Computed values

PBEsol on rescaled r2SCAN geometries run on TaSi2 [P6222], free-standing 0.22 nm thick (0001) film, 1 atomic layer, 300 K, current along [11-20] (remark: not checked against measurements; the relaxation wasn't fully converged) finished: ballistic conductance divided by width (Gb/W) = 6.09 G₀/nm, specific ballistic conductance Gb/A = 2.16 ×10¹⁵ S/m², ballistic conductance per unit area relative to bulk = 5.79, relative conductivity σ/σ_bulk (constant-τ approximation, same τ for both) = 9.69, majority-spin ballistic conductance fraction G_maj/(G_maj + G_min) = 54 %
RPBE on rescaled r2SCAN geometries run on Al2Cu [I4/mcm], suspended (101)-oriented film, 1.12 nm in thickness,, 18 atomic layers, both faces Al-terminated and cut 0.34 Å above the next Cu layer, with 4.3 H atoms/nm² adsorbed in an ordered layer on the top face, 300 K, current along [1-1-1] (remark: not checked against measurements) finished: ballistic conductance divided by width (Gb/W) = 7.20 G₀/nm, specific ballistic conductance Gb/A = 0.487 ×10¹⁵ S/m², ballistic conductance per unit area relative to bulk = 0.501, relative conductivity σ/σ_bulk (constant-τ approximation, same τ for both) = 0.298